Simulation summary

HSE06 on r2SCAN+rVV10 geometries run on vacant O site at the 180° domain wall lying in the (100) plane of the polar o-phase (Pca2₁) of HfO2, with the tetragonal pattern reversed and the polar layers in register, charge +2, defect at (0.25, 0.75, 0.25) of the non-polar parent's cell, 3-fold O site, one defect per 51 Å² of wall, wall moving with oxygen crossing the cation plane (remark: not checked against measurements) finished: domain-wall propagation barrier in the absence of the defect, at equal wall area = 0.097 eV
PBEsol + dilute-defect thermodynamics run on Ni5Al3 (Cmmm), off-stoichiometric with 0.2 at% extra Ni, axes chosen so that a < b (remark: the same calculation in r2SCAN missed its lab check on diffusion in compounds; a lower path may exist; a lower form of the defect may exist) finished: effective activation energy for diffusion along b via the Ni antisite-vacancy pair at 300 °C (formation + migration) = 3.33 eV
rev-vdW-DF2 run on NH2* → NH* + H* on Rh(111) (remark: not checked against measurements) finished: reaction energy E_rxn, non-interacting separate adsorbates = -0.28 eV
r2SCAN on HSE06 geometries run on monoclinic ZrO2, La_Zr center, charge +1, spin 1, about C1 symmetry, nucleus: Zr with 7 O at 2.03 to 2.33 Å, 3.96 Å from the atom with the most spin (remark: a lower, rearranged state exists; the isotropic part lacks core polarization; in a test radical the isotropic part was over 25% off the all-electron value) finished: ⁹¹Zr anisotropic hyperfine coupling constant b (A∥ = a + 2b) = -2.17 MHz
HSE06 on r2SCAN geometries run on Ge (Fd-3m), stretched along [211], otherwise unconstrained (remark: on a coarse k-mesh that may miss the band edges) finished: band gap at the r2SCAN maximum stress = 0.00 eV
PBEsol on r2SCAN geometries run on (10-10) surface of β-Si3N4 bearing 4.5 NH2 and 4.5 NH per nm², recoil ejection of NH2 from the surface, 1.32 nm² cell, 0 K, initial velocity along the outward normal given to the whole NH2 unit, which is anchored by 1 N-Si bond and whose N sits 0.52 Å below the top atom (remark: not checked against measurements) finished: frozen-fragment dissociation energy for loss of neutral NH2 = 5.08 eV
PBEsol ΔSCF on r2SCAN+rVV10 geometries run on bare C54-TiSi2(001), surface Ti atom (bonded to 6 Si, and to 2 O of the adsorbate; 0.1 Å above the adsorbate-free surface's top heavy atom) beside intact adsorbed RuO4, coverage 0.64 per nm² (remark: its lab check passed, but had no case like this; the thin slab distorts; the surface is metastable, as it has a lower form; partly dissociated, with a bond stretched by over 18%; at best metastable, as a reacted form is lower; a bond of the surface opens) finished: Ti 2p3/2 BE shift from the substrate signal = 0.96 eV
PW6B95-D3(BJ)//ωB97X-D3(BJ) run on metathesis reaction Ga(C2H5)3 + Al(CH3)3 → Ga(C2H5)2(CH3) + Al(C2H5)(CH3)2 in the gas phase (remark: not checked against measurements) finished: reaction enthalpy ΔHr (298 K) = 2.4 kJ/mol
optB88-vdW//rev-vdW-DF2 run on reaction O2* → 2 O* on Al-terminated RuAl(100) precovered with 16.7 O per nm², surface cell area 1.07 nm² (remark: the same calculation in rev-vdW-DF2 missed its lab check on clean surfaces' barriers; the layer has a lower arrangement that the search missed; the barrier may be too high, as the path starts above the reactants' lowest state; the surface itself rearranges; counts from the reactant's rearranged layer; the top may be too high, as its layer is in a higher form than the reactant's; no saddle was found on the path; the clean surface's value is doubtful) finished: E_top − E_top(clean surface) for the proposed reaction path, both vs. gas phase = 0.93 eV
LAK with a full core hole on r2SCAN geometries run on amorphous form of InGaZnO4, O atom (neighbours Zn at 1.96 Å (which has 4 O), Zn at 2.03 Å (4 O), In at 2.19 Å (6 O), In at 2.23 Å (6 O); 2.58 Å from the defect) at an O vacancy (charge +2; the missing O was bonded to 1 Ga and 2 Zn; nearest metals Zn at 2.2 Å, Ga at 2.5 Å, Zn at 2.8 Å, Ga at 3.1 Å and Ga at 3.5 Å), broadening of 1 eV, energy axis shifted so the ZnO peak matches experiment (remark: not checked against measurements; a learned potential made the glass) finished: peak absorption cross section at the oxygen K edge (1st peak out of 3) = 1.28 Mb, O K-edge absorption cross section at the 2nd of 3 peaks = 0.61 Mb, photoabsorption cross-section σ at the 3rd of 3 O K-edge peaks = 0.58 Mb
HSE06 run on O-vacancy defect near the interface of an amorphous HfO2 film on amorphous InGaZn4O7, 6.7 angstroms inside the InGaZn4O7 (amorphous) from interface 1 (remark: one site in one model; one charge is only metastable; the glass itself may hold the carrier; a lower structure may be missing; this method missed its lab check) finished: ε(+2/0) − E_VBM, a-InGaZn4O7 = 2.95 eV
HISS + one-dimensional multiphonon theory with HSE06 coupling run on zinc-blende Si0.5Ge0.5, H_i center, chemically ordered alloy, total spin moment of 1 μ_B in the 0 charge state and 0 μ_B in the -1 charge state (remark: one charge is never the lowest (negative U); from an extrapolated curve; other routes probably dominate; such values missed their lab check badly, and real capture can be far faster) finished: direct MPE electron capture cross section at 300 K (initial charge 0) = 2.2e-19 cm²
rev-vdW-DF2 run on surface-bound SiCl2SiCl3 on (210)-oriented TiSi (silicon termination, axial lengths b < c < a) finished: total net Bader charge summed over the adsorbate atoms = -0.85 e, ΔWF on adsorption, 0.97 nm² per adsorbate = 0.28 eV, highest adsorbate normal-mode frequency (harmonic approximation) = 553 cm^-1
r²SCAN run on β-Ga2O3 (C2/m), interstitial O, charge 0, at a 3-fold site of O, C1 symmetry, local vibrational mode: the only one, mainly a stretch of O-O (remark: its lab check passed, but had no case like this) finished: change in harmonic vibrational frequency upon ¹⁸O labeling of the ¹⁶O atom of the defect = -29.2 cm^-1, ν_harm(¹⁸O) − ν_harm(¹⁶O) for substitution of one oxygen atom 1.45 Å from the O of the defect = -27.0 cm^-1
r2SCAN+rVV10 run on clean CoO(100) slab, top Co atom (originally bonded to 5 O) carrying 2 HCOO (the surface has 2 H on its O atoms), 1.42 nm² surface cell (remark: a structure isn't fully relaxed) finished: atomic charge of Co from Bader analysis = 1.23 e, total Bader charge on the ligands = -1.50 e, displacement of the Co atom away from the surface = 0.83 Å, shortest cobalt–surface bond length = 1.91 Å, no. of Co-surface bonds left = 2
B3LYP-D4/C-PCM run on the aqueous cleavage of the Si-N bond of Si(NH2)3-N(SiH3)2 (a cluster model of silicon nitride) by water (helped by ethylenediamine), 3 further explicit waters, etchant at 1 mol/L, associative path (remark: this method missed its lab check; probably overstates the barrier, as another protonated group would leave first; ωB97M-V's Si-N barriers are far below those from measured etch rates) finished: Gibbs free energy at 25 °C of the upper point relative to the lower point (points taken from the ωB97M-V barrier) = 74.8 kJ/mol